First-principles data

| Formula | Space group | Method | Result |
|---|---|---|---|
| Li2MgO2 | P42/nmc | HSE | average volume per atom 9.7 Å^3/atom |
| Ta4MoCN4 | C2 | r²SCAN | crystal density 13.76 g cm⁻³; energy of cohesion 7.51 eV atom⁻¹; DOS at the Fermi level 0.046 per eV per atom |
| CuRu4 | P-3m1, No. 164 | r²SCAN | E_f 0.06 eV atom⁻¹ |
| MgPd2Ti(110) | Fm-3m, No. 225 | r²SCAN | work function Φ 4.13 eV |